At the ωB97M-V/SMD//B3LYP-D4 with no outer waters level, [Co(NO3)(OH)(H2O)4] (solvent: water) (octahedral, quartet, ligand bound by 1 O; ligand, in any protonation state: nitrate) shows an ε_HOMO of -9.490 eV, an ε_LUMO (orbital may be diffuse) of 0.561 eV, a solvation free energy (continuum model) of -212.5 kJ/mol and a molecular dipole moment of 17.41 D.

At the ωB97M-V/SMD//B3LYP-D4 with no outer waters level, [MoO2(H2PO4)(OH)(H2O)2] (solvent: water) (distorted octahedral, singlet, ligand bound by 1 phosphoryl O, protonated at phosphoryl O ×2; ligand, in any protonation state: phosphate) shows an ε_HOMO of -11.225 eV, an ε_LUMO (orbital may be diffuse) of -0.128 eV, a solvation free energy (continuum model) of -185.2 kJ/mol and a molecular dipole moment of 16.55 D.

According to ωB97M-V/SMD//B3LYP-D4 with no outer waters, the aqueous species Pt(C2H8N2)(H2O)2²⁺ (square planar, singlet, ligand bound by 2 amine N; ligand, in any protonation state: ethylenediamine) has an ε_HOMO of -9.912 eV, an ε_LUMO (orbital may be diffuse) of 0.468 eV, a solvation free energy (continuum model) of -875.4 kJ/mol and a dipole moment relative to the centre of mass of 1.89 D.

At the ωB97M-V/SMD//B3LYP-D4 with no outer waters level, aqueous [Ru(C7H3NO4)(H2O)3]⁺ (distorted octahedral, doublet, ligand bound by 2 carboxyl O and 1 ring N; ligand, in any protonation state: dipicolinate) shows an ε_HOMO of -9.559 eV, an ε_LUMO (orbital may be diffuse) of -1.241 eV, a solvation free energy (continuum model) of -409.7 kJ/mol and a dipole moment relative to the centre of mass of 7.29 D.

At the ωB97M-V/SMD//B3LYP-D4 with no outer waters level, [Co(NH3)4(H2O)2]3+ in water (singlet state, octahedral geometry) shows an ε_HOMO of -12.530 eV, an ε_LUMO (orbital may be diffuse) of -0.466 eV, a solvation free energy (continuum model) of -1903.4 kJ/mol and a dipole moment relative to the centre of mass of 3.52 D.

At the ωB97M-V/SMD//B3LYP-D4 with no outer waters level, aqueous [Hf(C3H6NO2)(OH)3(H2O)] (distorted octahedral, singlet, ligand bound by 1 amine N and 1 carboxyl O; ligand, in any protonation state: L-alaninate) shows an ε_HOMO of -10.208 eV, an ε_LUMO (orbital may be diffuse) of 0.664 eV, a solvation free energy (continuum model) of -181.2 kJ/mol and a molecular dipole moment of 13.12 D.

At the ωB97M-V/SMD//B3LYP-D4 with no outer waters level, [CoCl(OH)(H2O)3] (solvent: water) (trigonal bipyramidal, quartet) shows an ε_HOMO of -9.371 eV, an ε_LUMO (orbital may be diffuse) of 0.567 eV, a solvation free energy (continuum model) of -167.6 kJ/mol and a molecular dipole moment of 10.41 D.

At the ωB97M-V/SMD//B3LYP-D4 with no outer waters level, the aqueous [NbO(H3SiO4)(OH)3(H2O)]⁻ ion (distorted octahedral, singlet, ligand bound by 1 O, protonated at O ×3; ligand, in any protonation state: silicate) shows an ε_HOMO of -10.325 eV, an ε_LUMO (orbital may be diffuse) of 0.650 eV, a solvation free energy (continuum model) of -349.6 kJ/mol and a dipole moment relative to the centre of mass of 10.96 D.

At the ωB97M-V/SMD//B3LYP-D4 with no outer waters level, the aqueous [FeF3(OH)]²⁻ ion (distorted tetrahedral, quintet) shows an ε_HOMO of -7.244 eV, an ε_LUMO (orbital may be diffuse) of 0.972 eV, a solvation free energy (continuum model) of -907.7 kJ/mol and a dipole moment relative to the centre of mass of 2.24 D.

At the ωB97M-V/SMD//B3LYP-D4 with no outer waters level, Ru(HCO3)(OH)(H2O)4⁺ (aq) (octahedral, doublet, ligand bound by 1 O, protonated at O; ligand, in any protonation state: carbonate) shows an ε_HOMO of -9.327 eV, an ε_LUMO (orbital may be diffuse) of -0.574 eV, a solvation free energy (continuum model) of -387.2 kJ/mol and a dipole moment relative to the centre of mass of 14.82 D.

According to ωB97M-V/SMD//B3LYP-D4 with no outer waters, aqueous [Bi(OH)3] (trigonal pyramidal, singlet) has an ε_HOMO of -10.243 eV, an ε_LUMO (orbital may be diffuse) of 0.793 eV, a solvation free energy (continuum model) of -132.1 kJ/mol and a molecular dipole moment of 7.88 D.